Formula  Space group  Theory  Result
ScInIrO6  P-31c  DFT (r2SCAN)  number of electrons in occupied 5d states per Ir atom 6.0; band center ε_5d − E_VBM of occupied Ir states -5.02 eV; number of electrons in occupied 2p states per O atom 4.8; band center ε_2p − E_VBM of occupied O states -3.07 eV
EuAcMg2  P4/mmm  DFT (r2SCAN)  number of electrons in occupied 5f states per Ac atom 0.3; normalized first moment of the occupied Ac 5f projected density of states about E_F -0.98 eV
HfNiRhAu  Pmmm, no. 47  DFT (r2SCAN)  number of electrons in occupied 5d states per Hf atom 3.0; normalized first moment of the occupied Hf 5d projected density of states about E_F -4.00 eV; number of electrons in occupied 3d states per Ni atom 8.9; normalized first moment of the occupied Ni 3d projected density of states about E_F -2.20 eV; number of electrons in occupied 4d states per Rh atom 8.4; normalized first moment of the occupied Rh 4d projected density of states about E_F -3.33 eV
Y₂Ru₃Si  P6₃/mmc, no. 194  DFT (r2SCAN)  number of electrons in occupied 4d states per Y atom 2.1; normalized first moment of the occupied Y 4d projected density of states about E_F -2.26 eV; number of electrons in occupied 4d states per Ru atom 7.3; normalized first moment of the occupied Ru 4d projected density of states about E_F -2.42 eV; number of electrons in occupied 3p states per Si atom 2.8; normalized first moment of the occupied Si 3p projected density of states about E_F -3.72 eV
BaMn₂(PO₄)₂  C2, no. 5  r2SCAN+U  number of electrons in occupied 5p states per Ba atom 6.0; band center ε_5p − E_VBM of occupied Ba states -11.57 eV; number of electrons in occupied 3d states per Mn atom 5.2; band center ε_3d − E_VBM of occupied Mn states -2.28 eV; number of electrons in occupied 3p states per P atom 1.0; band center ε_3p − E_VBM of occupied P states -6.18 eV
Zr₄AlGe₇  I4̄m2, no. 119  DFT (r2SCAN)  number of electrons in occupied 4d states per Zr atom 3.3; normalized first moment of the occupied Zr 4d projected density of states about E_F -2.54 eV; number of electrons in occupied 3p states per Al atom 2.0; normalized first moment of the occupied Al 3p projected density of states about E_F -3.87 eV; number of electrons in occupied 4s states per Ge atom 1.3; normalized first moment of the occupied Ge 4s projected density of states about E_F -8.89 eV
Ca₃Si₂P₄  P2₁/c, no. 14  DFT (r2SCAN)  number of electrons in occupied 3p states per Si atom 2.5; number of electrons in occupied 3p states per P atom 4.4; band center ε_3p − E_VBM of occupied P states -2.21 eV
AgC₂S₂O₆F₆  P1̄, no. 2  r2SCAN+rVV10  number of electrons in occupied 4d states per Ag atom 9.4; band center ε_4d − E_VBM of occupied Ag states -2.40 eV; number of electrons in occupied 2p states per C atom 1.4; band center ε_2p − E_VBM of occupied C states -8.14 eV; number of electrons in occupied 3p states per S atom 1.4; band center ε_3p − E_VBM of occupied S states -6.30 eV
Y4Ir7Sn6  Im-3m  DFT (r2SCAN)  number of electrons in occupied 4d states per Y atom 2.1; normalized first moment of the occupied Y 4d projected density of states about E_F -3.01 eV; number of electrons in occupied 5d states per Ir atom 8.1; normalized first moment of the occupied Ir 5d projected density of states about E_F -2.60 eV; number of electrons in occupied 5s states per Sn atom 1.3; normalized first moment of the occupied Sn 5s projected density of states about E_F -8.22 eV
Hf2GeSi  Amm2  DFT (r2SCAN)  number of electrons in occupied 5d states per Hf atom 3.3; normalized first moment of the occupied Hf 5d projected density of states about E_F -2.88 eV; number of electrons in occupied 4s states per Ge atom 1.2; normalized first moment of the occupied Ge 4s projected density of states about E_F -10.23 eV; number of electrons in occupied 4p states per Ge atom 2.9; normalized first moment of the occupied Ge 4p projected density of states about E_F -4.40 eV
NaCaRhCl₆  P3̄1c, no. 163  r2SCAN+rVV10  number of electrons in occupied 4d states per Rh atom 7.6; band center ε_4d − E_VBM of occupied Rh states -2.00 eV; number of electrons in occupied 3p states per Cl atom 5.5; band center ε_3p − E_VBM of occupied Cl states -2.45 eV
Y₃PdGe₃  C2/m, no. 12  DFT (r2SCAN)  number of electrons in occupied 4d states per Y atom 2.1; normalized first moment of the occupied Y 4d projected density of states about E_F -2.22 eV; number of electrons in occupied 4d states per Pd atom 9.3; normalized first moment of the occupied Pd 4d projected density of states about E_F -3.54 eV; number of electrons in occupied 4s states per Ge atom 1.3; normalized first moment of the occupied Ge 4s projected density of states about E_F -8.81 eV